Calculated properties

compound, symmetry, case, method, remark, isotropic part of the ²⁹Si hyperfine tensor [MHz], anisotropic part b of the silicon-29 hyperfine interaction (where A∥ = a + 2b) [MHz]
4H-silicon carbide, -, "silicon-arsenic pair (Si_C–As_Si), 4H polytype, charge 0, spin 1/2, on the hexagonal site of C and the quasi-cubic site of Si, about Cs symmetry, nucleus: Si with 4 C at 1.86 to 1.89 Å, 2.81 Å from the atom with the most spin, mean of 2 alike", DD-PBE0 on HSE06 geometries, this charge is never the stable one; the isotropic part lacks core polarization, -15.5, -0.67
diamond cubic silicon, Fd-3m, "antimony-gold pair (Sb_Si–Au_Si), charge +1, spin 1/2, about Cs symmetry, nucleus: Si with 4 Si at 2.35 to 2.36 Å, 3.77 Å from the atom with the most spin, mean of 2 alike", PBEsol on HSE06 geometries, the ground state is unsure; the isotropic part lacks core polarization, -16.8, -4.16